First-principles data

According to MACE-MPA-0 (machine-learned potential), CdZn2BeSe4 (P-42m, tetragonal) has a lowest optical phonon frequency at Γ (imaginary shown as negative) of 55.85 cm-1.